LAK on r2SCAN geometries run on 4H-SiC (P63mc) with Al on 2.08% of the C sites (1.0×10²¹ cm⁻³), periodic array of neutral dopants, site beside 4 Si (hexagonal), at the undoped r2SCAN lattice, site symmetry 3m, no spin-orbit coupling (remark: not checked against measurements; another form is close in energy, and other methods may prefer it) finished: doping-induced conduction band edge shift (aligned at the host cores) = -0.028 eV, CBM spectral weight = 96 %, Al contribution to the conduction band minimum = 2.0 %, Ec(minority spin) − Ec(majority spin) = 0.015 eV
DFT-r2SCAN run on heavily B-doped 4H-SiC (P6_3mc) with 6.25% substitution on the C sublattice (3.0×10²¹ cm⁻³), uncharged dopants in a regular array, each on a quasi-cubic site next to 4 silicon atoms, r2SCAN lattice as before doping, 3m symmetry at the dopant, SOC ignored (remark: not checked against measurements; another form is close in energy, and other methods may prefer it; its carriers are neither clearly free nor bound) finished: doping-induced conduction band edge shift (aligned at the host cores) = 0.155 eV, CBM spectral weight = 98 %, B contribution to the conduction band minimum = 2.2 %, Ec(minority spin) − Ec(majority spin) = 0.018 eV